Computed values

Task: estimate the transition-state theory on r²SCAN+rVV10 result for the etch step (*Ge)2(*GeH)Si(OH) + HF(g) + HF(g) → (*Ge)2SiF(OH) + *GeH2 + HF(g) (HF breaking the Si-Ge dimer bond, with a second HF as the proton's relay) on Si0.5Ge0.5(100), with OH on each dimer's Si and H on its Ge, on alternate sides of the row (at the Si that starts bonded to O at 1.66, Ge at 2.39, Ge at 2.39 and Ge at 2.46 Å, whose 2.46 Å bond breaks, 1.22 nm² cell) (remark: this method missed its lab check on barriers; a higher saddle may lie on the way; one random arrangement of the alloy).
Answer: log10 of the rate constant of crossing the barrier in s⁻¹ (from the adsorbed state, 25 °C) -11.1, log10 of the rate constant of crossing the barrier in s⁻¹ (from the adsorbed state, 250 °C) -0.9 and log10 of the rate constant of crossing the barrier in s⁻¹ (from the adsorbed state, 600 °C) 4.6

Q: What does transition-state theory on HSE06-D3(BJ)//r²SCAN+rVV10 give for the etch step (*O)SiF3 + H2O(g) → *OH + SiF3(OH)(g) (H2O breaking the last Si-O back bond; once the site has reacted with 2 HF) on a-SiO₂ with 4.1 F atoms/nm² (Si site with initial Si-F bond lengths of 1.56, 1.57 and 1.57 Å and Si-O of 1.60 Å, cleavage of the 1.60 Å bond, 1.45 nm² surface cell) (remark: r2SCAN+rVV10 missed its lab check on barriers; one patch of a glass that a learned potential made; one site of one small amorphous model; the surface is metastable, as it has a lower form)?
A: The log10 of the rate of crossing the barrier in s⁻¹ (from the gas at 1 Torr, per free site, 25 °C) is -9.5, the log10 of the rate of crossing the barrier in s⁻¹ (from the gas at 1 Torr, per free site, 250 °C) is -4.7, the log10 of the rate of crossing the barrier in s⁻¹ (from the gas at 1 Torr, per free site, 600 °C) is -2.1, the log10 of the rate constant of crossing the barrier in s⁻¹ (from the adsorbed state, 25 °C) is -7.7, the log10 of the rate constant of crossing the barrier in s⁻¹ (from the adsorbed state, 250 °C) is 0.5 and the log10 of the rate constant of crossing the barrier in s⁻¹ (from the adsorbed state, 600 °C) is 4.9.

Task: estimate the r²SCAN result for carbon on the oxygen site near the interface of a-SiO₂ on a-InGaZnO₄ (z = 1.2 Å into amorphous SiO₂, with z = 0 at interface 1) (remark: one site in one model; one charge is only metastable; includes a wider rearrangement of the stack; an unsure charge correction; the same calculation in HSE06 missed its lab check).
Answer: transition level above valence band of amorphous InGaZnO4 (+4/+2) 1.56 eV

Task: estimate the r²SCAN-D4//ωB97X-D3(BJ) result for the pre-reactive complex for the oxidative addition reaction NiCl₂ + SiH₂Cl₂ → NiH(SiHCl₂)Cl₂ in the gas phase (triplet electronic state) (remark: not checked against measurements).
Answer: enthalpy at 298 K relative to the separated reactants -38.7 kJ/mol

Q: What does HSE06 on r²SCAN geometries give for a Ga atom (bonded to 4 O at 1.82 to 1.87 Å) in amorphous Ga-Zn oxide (Ga:Zn = 1:5) (defect-free, quenched sample 7) (remark: such values missed their lab check; a learned potential made the glass; the sign means little, as η is near 1)?
A: The quadrupole coupling C_Q of ⁷¹Ga is 8.3 MHz.

Q: What does DD-PBE0 on HSE06 geometries give for carbon on the oxygen site complexed with carbon on the oxygen site in hafnium zirconium oxide (HfZrO₄) (space group Pc, no. 7) (polar orthorhombic phase, Hf and Zr in alternate (001) planes, charge +1, spin 1/2, on the O site with 2 Hf and 2 Zr at a mean 2.19 Å and the O site with 2 Hf and 2 Zr at a mean 2.19 Å, about C1 symmetry, nucleus: Hf with 6 O at 2.03 to 2.26 Å and 1 C at 2.43 Å, 2.43 Å from the atom with the most spin) (remark: hardly checked against measurements for such a metal; this charge is never the stable one; the isotropic part lacks core polarization)?
A: The isotropic ¹⁷⁷Hf hyperfine coupling a is -11.8 MHz and the axial ¹⁷⁷Hf hyperfine coupling b (A∥ = a + 2b) is -0.53 MHz.

Task: estimate the harmonic transition-state theory on r²SCAN+rVV10//rev-vdW-DF2 result for cyclo[C(CH₃)(SiCl₃)CHCHCHCH](ads) → MeCp(ads) + SiCl₃(ads) on ZrSi₂(021) with Si termination (c < a < b setting) (remark: the same calculation in rev-vdW-DF2 missed its lab check on barriers; further bonds break past the saddle).
Answer: log10 of the forward rate constant in s⁻¹ (200 °C) -2.1, log10 of the forward rate constant in s⁻¹ (300 °C) 0.9, log10 of the forward rate constant in s⁻¹ (400 °C) 3.0, log10 of the backward rate constant in s⁻¹ (300 °C, per site at unit coverages) -9.9 and log10 of the reaction probability per collision from the gas (300 °C) -7.1

Q: What does r²SCAN+rVV10 give for the reaction Mg(C5H5)2(g) → MgC5H5* + C5H5* (dissociative adsorption; MgC5H5 goes to the Ga atom and C5H5 to the P atom) at two top atoms that face each other across a trough (bare Ga and bare P) on clean (110)-oriented GaP surface (surface supercell of 1.25 nm²)?
A: The Mg-Ga distance in the product between the atoms that were meant to bond is 3.17 Å and the length of the new C-P bond in the product is 1.94 Å.

Q: What does rev-vdW-DF2//r²SCAN+rVV10 give for the etch step (*N)2SnF2 + HF(g) + H2O(g) → (*N)SnF3···*NH + H2O(g) (HF adding across the Sn-N back bond, with H2O as the proton's relay; once the site has reacted with 1 HF; Sn in place of the reacting Si atom; the site also has a dative bond to *NH2) on β-Si₃N₄(0001) with surface group densities of 6.0 nm⁻² for NH₂ and 6.0 nm⁻² for NH (in-plane cell area of 1.50 nm²) (remark: r2SCAN+rVV10 missed its lab check on barriers; a proton is already shared or passed in the adsorbed state)?
A: The activation barrier (from the adsorbed state) is 0.75 eV.

Q: What does DD-RSH-CAM give for lithium on the hafnium site in hafnium oxide (HfO₂) (space group P4₂/nmc, no. 137)?
A: The distance from the Li atom to its nearest neighbour, O (charge -3) is 2.16 Å and the displacement of the Li atom from the lattice site (charge -3) is 0.01 Å.

Q: What does RPBE on r²SCAN geometries give for interstitial Ru in Ta4N3 (space group I4/mmm) (vacancy-ordered rock-salt structure) (remark: not checked against measurements)?
A: The solution energy (against bulk Ru) is 5.71 eV.

Q: What does HSE06 give for aluminum on the tin site complexed with nitrogen on the oxygen site in rutile SnO₂ (charge -1, spin 1/2, about C2v symmetry, nucleus: N with 1 Al at 2.03 Å and 2 Sn at 2.11 Å, part of the defect and with the most spin)?
A: The principal ¹⁴N hyperfine value (smallest in size) is -12.0 MHz, the principal ¹⁴N hyperfine value (middle in size) is -13.4 MHz, the principal ¹⁴N hyperfine value (largest in size) is 111 MHz and the core-polarization part of the isotropic ¹⁴N hyperfine coupling is -42.7 MHz.

Q: What does RPBE//rev-vdW-DF2 give for the dissociation of adsorbed CH₃C(CH)O into adsorbed CH₂C(CH)O and H on the Al/Ru-terminated RuAl(110) surface?
A: The activation barrier from the adsorbed reactant is 0.77 eV.

Task: estimate the optB88-vdW//rev-vdW-DF2 result for the reaction SiH3OC(CH3)(CHC(CH3)(O))* → acac* + SiH3* on Ru(10-11) (acac: acetylacetonate) (remark: not checked against measurements; a lower, chelated state may have been missed).
Answer: reaction energy (each species adsorbed separately) -3.21 eV

Task: estimate the r²SCAN result for a Ga atom (bonded to 4 O; 3.48 Å from the defect) at interstitial H (charge -1; as H on metal; nearest metals Ga at 1.5 Å, Ga at 2.7 Å, Ga at 2.9 Å, In at 3.2 Å and Ga at 3.3 Å) in amorphous In-Ga-O with In:Ga = 1:5 (remark: such values missed their lab check; a learned potential made the glass; usually not the lowest form at this charge; includes a lasting rearrangement of the glass).
Answer: quadrupole coupling C_Q of ⁷¹Ga -11.4 MHz and field-gradient asymmetry η 0.57

Q: What does r²SCAN give for an In atom (neighbours O at 2.18, 2.18, 2.19, 2.19, 2.21 and 2.27 Å; nearest metal Zn at 3.11 Å; 6.16 Å from the defect) at an O vacancy holding one H (charge 0; as H on metal; the missing O was bonded to 1 In and 3 Zn; nearest metals Zn at 1.9 Å, Zn at 2.2 Å, Zn at 2.2 Å, In at 2.7 Å and Zn at 3.1 Å) in amorphous In-Zn oxide (In:Zn = 1:5) (remark: not checked against measurements; a learned potential made the glass; it may ionize in a larger cell; this method's Ga and In couplings were 30 to 70% too small in two measured radicals; the isotropic part lacks core polarization; this form is never the stable one in HSE06)?
A: The isotropic ¹¹⁵In hyperfine coupling is 74.4 MHz, the principal ¹¹⁵In hyperfine value (smallest in size) is 72.9 MHz, the principal ¹¹⁵In hyperfine value (middle in size) is 73.2 MHz and the principal ¹¹⁵In hyperfine value (largest in size) is 77.0 MHz.

Task: estimate the r²SCAN on r²SCAN+rVV10 geometries result for the reaction Si-N + CH3OH → Si-OCH3 + H-N of one molecule with one Si-N bond in amorphous Si2N2O (at one 1.72 Å bond picked as typical, with the attacked Si bonded to 4 N, and the leaving N to 3 Si at angles of 118° and 128° to the bond) (remark: barely checked against measurements; a learned potential made the glass; other bonds change too; probably about 0.2 eV too low, to judge by coupled cluster on molecules; the attacked bond doesn't fully break).
Answer: transition-state energy (relative to the free gas and the empty glass) 3.83 eV and activation barrier (from the molecule's lowest state beside the bond) 0.65 eV

Q: What does r²SCAN+rVV10 give for the reaction Si-CH3 + H2S → Si-SH + CH4 of one molecule with one Si-CH3 bond in low-k organosilicate glass (SiCOH) with a 1:3 CH3:Si ratio (Si₃₀C₁₀O₅₅H₃₀ supercell) (single site chosen for a low-energy transition state: bond length 1.84 Å, Si under attack with 3 O and 1 C neighbors, departing C with 3 H and 1 Si neighbors and angles to the bond of 109°, 111° and 112°) (remark: barely checked against measurements; the glass is a bond-switching model; probably about 0.2 eV too low, to judge by coupled cluster on molecules)?
A: The transition-state energy (relative to the free gas and the empty glass) is 1.98 eV and the activation barrier (from the molecule's lowest state beside the bond) is 2.42 eV.

Task: estimate the HSE06 result for oxygen vacancy with 2 incorporated fluorine atoms near the interface of monoclinic HfO₂(001) on amorphous SiO₂ (m-HfO₂ side of interface 1, defect-interface separation 0.7 Å) (remark: one site in one model; not checked against measurements).
Answer: binding energy (positive if bound) relative to 2 free F atoms (charge +1 before and after) 8.66 eV, binding energy (positive if bound) relative to 2 free F atoms (charge 0 before and after) 12.00 eV, binding energy (positive if bound) relative to 2 free F atoms (Fermi level at mid-gap of monoclinic HfO2) 9.25 eV and binding energy (positive if bound) relative to 2 free F atoms (Fermi level at the CBM of monoclinic HfO2) 12.00 eV

Task: estimate the rev-vdW-DF2 result for MoOCl adsorbed on Si-terminated Mo3Si(110) precovered with 8.9 O per nm² (1.35 nm² cell) (remark: the surface itself rearranges; the layer rearranges into a higher form than its reference, and a lower one may exist; the layer has a lower arrangement that the search missed).
Answer: shortest bond from adsorbate Mo to surface Si 2.40 Å, shortest bond from adsorbate Mo to surface Mo 2.89 Å, shortest bond from adsorbate O to surface Si 1.66 Å, Mo-Cl bond length within the adsorbate 2.26 Å and Mo-O bond length within the adsorbate 1.92 Å

Task: estimate the r²SCAN result for an O atom (bonded to 2 In and 2 Zn; 2.52 Å from the defect) at an O vacancy (charge +2; the missing O was bonded to 1 In and 4 Zn; nearest metals Zn at 2.0 Å, Zn at 2.1 Å, Zn at 2.3 Å, In at 2.4 Å and Zn at 3.0 Å) in amorphous In-Zn-O with In:Zn = 1:3 (remark: not checked against measurements; a learned potential made the glass; includes a lasting rearrangement of the glass; without the cell's charged background, about 0.2 eV higher per unit of positive charge; with the core hole its sign may differ).
Answer: initial-state O 1s binding-energy shift (relative to its element's mean in the defect-free film) 0.22 eV and initial-state O 1s binding-energy shift (relative to the same atom without the defect) 0.41 eV

Task: estimate the PBEsol result for polar orthorhombic HfO₂ (space group 29) with cation-site Y at 6.25% and compensating O vacancies on 1.56% of the O sublattice ((001) layer under equibiaxial strain of -3%, one Hf₃₀Y₂O₆₃ special quasi-random cell, domain-wall-free switching with interchange of spacer and polar sublayers) (remark: the same calculation in r2SCAN+rVV10 missed its lab check; real films switch at far lower fields).
Answer: intrinsic coercive field from the path's steepest slope (forward) 13.8 MV/cm and intrinsic coercive field from the path's steepest slope (backward) 10.5 MV/cm

Task: estimate the LAK on r²SCAN geometries result for a Zn atom (with a share of the trapped electrons; neighbours O at 1.98, 2.04 and 2.09 Å; nearest metal Ga at 2.35 Å; 1.25 Å from the defect) at an O vacancy with one H 4.1 Å away (charge -1; as H on metal; the missing O was bonded to 2 Ga and 1 Zn; the metals nearest to the vacant site are Zn at 1.3 Å, Ga at 1.4 Å, Ga at 2.5 Å, Ga at 3.3 Å and Ga at 3.7 Å) in amorphous Ga-Zn-O with Ga:Zn = 2:1 (remark: such values missed their lab check; a learned potential made the glass; metals trap two of the electrons; includes a lasting rearrangement of the glass).
Answer: quadrupole coupling C_Q of ⁶⁷Zn -26.1 MHz and field-gradient asymmetry η 0.35

Task: estimate the rev-vdW-DF2 with HSE06 band edges result for rhodium on the yttrium site in rhombohedral YOF (space group R3̄m, no. 166) (chemical potentials referenced to the elemental phases) (remark: not checked against measurements).
Answer: formation energy with Fermi level in mid gap 9.85 eV and most stable charge with Fermi level in mid gap -1 e

Q: What does r²SCAN-D4//ωB97X-D3(BJ) give for the gas-phase reaction Ta(CH₃)₃Cl₂ + HI → Ta(CH₃)₂Cl₂I + CH₄ (remark: the same calculation in ωB97M-V missed its lab check on transition metals' reaction enthalpies)?
A: The reaction enthalpy at 298 K is -142.3 kJ/mol.

Task: estimate the PBEsol result for copper on the carbon site in 3C-SiC (space group F4̄3m, no. 216) (charge-neutral, N↑ − N↓ = 3) (remark: its small supercell probably lowers the symmetry; from a small supercell, whose images affect the defect strongly).
Answer: on-site force constant of Cu (in any direction) 16.7 eV/Å²

Task: estimate the optB86b-vdW on r²SCAN geometries result for Mg migration by the vacancy mechanism in ScAl (space group Pm-3m) (on Al's site, paired with a vacancy of Al) (remark: the same calculation in r2SCAN missed its lab check; the whole cell distorts, so it may depend on the cell's size; an upper bound).
Answer: activation energy of diffusion at a fixed vacancy concentration 2.62 eV

Task: estimate the optB88-vdW//rev-vdW-DF2 result for the reaction 1/2 [Cu(Me-amd)]2(g) + 5/2 H2O2(g) → Cu(s) + CH3NC(CH3)NCO(g) + 4 H2O(g) (Me-amd: N,N'-dimethylacetamidinate) (remark: this method missed its lab check, putting depositions too far uphill).
Answer: electronic reaction energy -7.20 eV, reaction free energy with each gas at 1 bar (200 °C) -8.80 eV, reaction free energy with each gas at 1 bar (300 °C) -9.11 eV and reaction free energy with each gas at 1 bar (400 °C) -9.42 eV

Task: estimate the r²SCAN-D4/SMD//B3LYP-D4 result for the aqueous cleavage of the Si-N bond of Si(NH2)(OH)2-NHSiH3 (a cluster model of silicon nitride) by H2PO4⁻ (3 further explicit waters, etchant at 1 mol/L, an alternative to the lowest path found, associative path) (remark: this method missed its lab check; ωB97M-V's Si-N barriers are far below those from measured etch rates).
Answer: Gibbs energy barrier at 25 °C (largest rise from the reactants or any minimum reached first) 39.5 kJ/mol

Q: What does harmonic transition-state theory on rev-vdW-DF2 give for the reaction N2H4* → 2 NH2* on Mo(321) precovered with 3.0 (CH3)3CN per nm² (1.67 nm² cell) (remark: this method missed its lab check on clean surfaces' barriers; the layer has a lower arrangement that the search missed; the layer rearranges into a higher form than its reference, and a lower one may exist; the search may have missed a lower arrangement of the layer; any barrier to entering the layer is left out)?
A: The log10 of the reaction probability per collision from the gas (300 °C, if the layer doesn't block it) is 0.0.

Q: What does HSE06 give for As vacancy close to the In₀.₅Ga₀.₅As(110)/Al₂O₃ interface (0.6 Å into the In0.5Ga0.5As from interface 1, the upper (110) face of In0.5Ga0.5As against Al2O3, at a site bonded to 1 Al + 2 Ga + 1 In) (remark: one site in one model)?
A: The net spin moment (charge state +2) is 1 μB, the shortest distance across the vacancy, Ga-In (charge state +2) is 3.69 Å and the largest Hirshfeld spin of one atom, on In (charge state +2) is 0.40 μB.

Q: What does r²SCAN give for an O atom (bonded to 1 In and 2 Ga; 3.43 Å from the defect) at an O vacancy holding one H (charge -1; as H on metal; the missing O was bonded to 2 Ga and 1 Zn; nearest metals Ga at 1.5 Å, Ga at 1.5 Å, Zn at 2.1 Å, Zn at 3.5 Å and Zn at 3.6 Å) in a-In–Ga–Zn–O with cation ratio In:Ga:Zn = 1:4:1 (remark: not checked against measurements; a learned potential made the glass; metals trap two of the electrons, and in HSE06 such forms are almost never as stable as charge +1; without the cell's charged background, about 0.2 eV higher per unit of positive charge; with the core hole its sign may differ)?
A: The initial-state O 1s binding-energy shift (relative to its element's mean in the defect-free film) is 0.00 eV and the initial-state O 1s binding-energy shift (relative to the same atom without the defect) is 0.00 eV.